{"compound": "SrNbRuAs2", "space_group": "#119", "method": "r2SCAN meta-GGA", "partial DOS of Sr 4d states at EF per eV and Sr atom": 0.10, "partial DOS of Nb 4d states at EF per eV and Nb atom": 0.72, "partial DOS of Ru 4d states at EF per eV and Ru atom": 1.01, "partial DOS of As 4s states at EF per eV and As atom": 0.015, "partial DOS of As 4p states at EF per eV and As atom": 0.14}
{"compound": "PdTi3S6", "space_group": "#148", "method": "r2SCAN meta-GGA", "stiffness matrix element C15 [GPa]": -6.2}
{"compound": "Sr3MgPtO6", "space_group": "R-3c", "method": "r2SCAN meta-GGA", "avg. Bader charge (Sr) [e]": 1.59, "avg. Bader charge (Mg) [e]": 1.74, "avg. Bader charge (Pt) [e]": 1.42, "avg. Bader charge (O) [e]": -1.32}
{"compound": "GaZr2(PO4)3", "space_group": "#167", "method": "HSE06 hybrid DFT", "theoretical Eg^dir [eV]": 5.74, "theoretical band-gap energy (incl. SOC) [eV]": 5.74}
{"compound": "ScPd6Zn", "space_group": "#123", "method": "r2SCAN meta-GGA", "Re εr at 633 nm wavelength": 7.7, "dielectric loss factor ε″ at 633 nm wavelength": 23}
{"compound": "Cs2NaTlCl4", "space_group": "#10", "method": "r2SCAN+rVV10 shifted to the HSE06 gap", "refractive index in the long-wavelength limit": 1.72, "high-frequency relative permittivity": 2.96, "589 nm refractive index": 1.75, "long-wavelength Δn": 0.015, "birefringence at 589 nm": 0.016, "νd": 31}
{"compound": "Ba6CmO8", "space_group": "#225", "method": "r2SCAN meta-GGA", "average volume per atom [Å^3/atom]": 21.6}
{"compound": "KGaZrBr6", "space_group": "#163", "method": "r2SCAN+rVV10 shifted to the HSE06 gap", "direct absorption onset at α = 1 μm⁻¹ [eV]": 2.91, "theoretical blueshift of the absorption onset from the bandgap [eV]": 0.00, "direct absorption onset at α = 10 μm⁻¹ [eV]": 2.91, "direct absorption coefficient at 589 nm [per μm]": 0.00, "ideal solar cell efficiency for a 0.5 μm thick absorber with direct absorption only [%]": 4.2}